Calculated properties

formula & case & method & remark & ¹⁷O quadrupolar coupling constant C_Q [MHz] \\
\hline
a-InGaZnO (In:Ga:Zn = 5:1:6) & O atom (bonded to 2 In and 1 Ga at 1.83 to 2.10 Å), pristine structure from quench run 5 & LAK on r²SCAN geometries & such values missed their lab check; a learned potential made the glass & 4.22 \\
a-GaZnO (Ga:Zn = 1:1) & O atom (bonded to 1 Ga and 3 Zn at 1.85 to 2.12 Å), pristine structure from quench run 8 & LAK on r²SCAN geometries & such values missed their lab check; a learned potential made the glass; the sign means little, as η is near 1 & -2.55 \\